Within r2SCAN-D4//PBE0-D3(BJ), the gas-phase reaction GaH3 → GaH + H2 (remark: not checked against measurements) is found to have an enthalpy of reaction at 298 K of 84.5 kJ/mol.
the gas-phase reaction Al(C2H5)2(MeCp) → Al(C2H5)(MeCp)(CH2) + CH3 was studied in PBE0-D3(BJ) (remark: not checked against measurements), where its enthalpy of reaction at 298 K equals 338.6 kJ/mol and its ΔS_rxn (298 K, 1 bar) equals 170 J/(mol K).
the gas-phase reaction BCl2(NHiPr) → BCl2(NH2) + propene was studied in ωB97M(2)//PBE0-D3(BJ) (remark: not checked against measurements), where its enthalpy of reaction at 298 K equals 78.5 kJ/mol.
the gas-phase silylation Sc(MeCp)3 + SiH4 → Sc(MeCp)2(SiH3) + MeCpH (MeCpH: 1-methylcyclopentadiene) was studied in ωB97M-V//ωB97X-D3(BJ) (remark: not checked against measurements), where its ΔH_rxn at 298 K equals 94.7 kJ/mol, its reaction Gibbs free energy (T = 100 °C, p = 1 bar) equals 68.8 kJ/mol, its reaction Gibbs free energy (T = 200 °C, p = 1 bar) equals 61.9 kJ/mol, its reaction Gibbs free energy (T = 300 °C, p = 1 bar) equals 55.1 kJ/mol and its reaction Gibbs free energy (T = 400 °C, p = 1 bar) equals 48.2 kJ/mol.
Within CCSD(T)//PBE0-D3(BJ), the gas-phase reaction SeH(NMe2) → Se + HNMe2 (remark: not checked against measurements) is found to have an enthalpy of reaction at 298 K of 124.4 kJ/mol.
Within optB88-vdW//PBE0-D3(BJ), the gas-phase reaction Rh(EtCp)(chd) → Rh(cyclo[CH2CHCHCHCHCH]) + cyclo[C(CH2CH3)CHCH2CHCH] (chd: 1,3-cyclohexadiene) (remark: not checked against measurements; a ground state's spin is unsure) is found to have an enthalpy of reaction at 298 K of 327.0 kJ/mol.
Within PBE0-D3(BJ), the gas-phase reaction InI3 + HF → InFI2 + HI (remark: not checked against measurements) is found to have an enthalpy of reaction at 298 K of 90.4 kJ/mol and a ΔS_rxn at 298 K and 1 bar of 19 J/(mol K).
Within PBE0-D3(BJ), the gas-phase reaction Ir(MeCp)(CO)2 + NH3 → Ir(NH2)(CO)2 + MeCpH (remark: not checked against measurements) is found to have an enthalpy of reaction at 298 K of 153.6 kJ/mol and a ΔS_rxn at 298 K and 1 bar of 28 J/(mol K).
the addition reaction VOCl3 + CH3OH → V(CH3O)(OH)Cl3 in the gas phase was studied in PW6B95-D3(BJ)//ωB97X-D3(BJ) (remark: not checked against measurements), where its ΔH_rxn at 298 K equals 39.3 kJ/mol.
Within PBE0-D3(BJ)//ωB97X-D3(BJ), the gas-phase formation of MoF5I and SiH2FI from MoF6 and SiH2I2 via ligand exchange (remark: not checked against measurements) is found to have a ΔH_rxn at 298 K of -14.2 kJ/mol.
Within r2SCAN+rVV10//PBE0-D3(BJ), the gas-phase reaction CFCOH → CHF + CO (remark: not checked against measurements) is found to have an enthalpy of reaction at 298 K of 70.7 kJ/mol.
Within r2SCAN-D4//ωB97X-D3(BJ), the gas-phase reaction Si(OCH3)3(CH2CH2CH3) + SiH(NH2)3 → SiH(OCH3)2(CH2CH2CH3) + Si(NH2)3(OCH3) (second reactant: a molecular model of a hydride on nitride; surface modeled: silicon nitride) (remark: not checked against measurements) is found to have a ΔH_rxn at 298 K of 1.2 kJ/mol.
Within PBE0-D3(BJ)//ωB97X-D3(BJ), the SiH2(CH3)(N(CH3)2) + AlH(CH3)2 product channel of the gas-phase SiH3N(CH3)2 + Al(CH3)3 reaction (remark: not checked against measurements) is found to have a ΔH_rxn at 298 K of -3.5 kJ/mol.
Within CCSD(T)//PBE0-D3(BJ), the gas-phase reaction WO2HF → WO2 + HF (remark: not checked against measurements) is found to have an enthalpy of reaction at 298 K of 353.0 kJ/mol.
the gas-phase reaction Co(MeCp)(C2H4)2 + NH3 → Co(NH2)(C2H4)2 + MeCpH was studied in ωB97M(2)//PBE0-D3(BJ) (remark: not checked against measurements; far from the other functionals), where its enthalpy of reaction at 298 K equals 312.9 kJ/mol.
Within CCSD(T)//PBE0-D3(BJ), the gas-phase reaction PH2(OEt) → PH2(OH) + C2H4 (remark: not checked against measurements) is found to have an enthalpy of reaction at 298 K of 67.3 kJ/mol.
the gas-phase reaction ZnMe(NEtMe) → ZnHMe + MeN=CHMe was studied in ωB97M(2)//PBE0-D3(BJ) (remark: not checked against measurements), where its enthalpy of reaction at 298 K equals 93.3 kJ/mol.
the gas-phase reaction Co(MeCp)(chd) + NH3 → Co(NH2)(chd) + MeCpH (chd: 1,3-cyclohexadiene) was studied in CCSD(T)//PBE0-D3(BJ) (remark: not checked against measurements; a ground state's spin is unsure; a large T1 diagnostic), where its enthalpy of reaction at 298 K equals 246.5 kJ/mol.
the gas-phase reaction MoOCl4 + C6H5OH → MoO(OC6H5)Cl3 + HCl (second reactant: a molecular model of a phenolic hydroxyl; surface modeled: an oxidised carbon mask, or a resist) was studied in PW6B95-D3(BJ)//ωB97X-D3(BJ) (remark: not checked against measurements), where its ΔH_rxn at 298 K equals -37.0 kJ/mol.
the gas-phase reaction Ru(EtCp)2 + HF → Ru(EtCp)F + EtCpH was studied in r2SCAN-D4//PBE0-D3(BJ) (remark: not checked against measurements), where its enthalpy of reaction at 298 K equals 229.4 kJ/mol.
Within PW6B95-D3(BJ)//ωB97X-D3(BJ), the gas-phase reaction between VCl4 and atomic H yielding VCl3 and HCl by abstraction (remark: the same calculation in ωB97M-V missed its lab check on transition metals' reaction enthalpies) is found to have a ΔH_rxn at 298 K of -144.1 kJ/mol.
Within ωB97M-V//PBE0-D3(BJ), the gas-phase reaction Ga(acac)3 + NH3 → Ga(NH2)(acac)2 + Hacac (acac: acetylacetonato) (remark: not checked against measurements) is found to have an enthalpy of reaction at 298 K of 88.9 kJ/mol, a reaction Gibbs free energy at 298 K and 1 bar of 69 kJ/mol, a reaction Gibbs free energy at 500 K and 1 bar of 54 kJ/mol and a reaction Gibbs free energy at 700 K and 1 bar of 38 kJ/mol.
the gas-phase ligand exchange MoCp(CO)2(NO) + AlH3 → MoH(CO)2(NO) + AlH2Cp was studied in r2SCAN-D4//ωB97X-D3(BJ) (remark: not checked against measurements), where its ΔH_rxn at 298 K equals 219.5 kJ/mol.
the gas-phase formation of TiBr3Cl and SiBrCl3 from TiBr4 and SiCl4 via ligand exchange was studied in PBE0-D3(BJ)//ωB97X-D3(BJ) (remark: not checked against measurements), where its ΔH_rxn at 298 K equals 6.8 kJ/mol.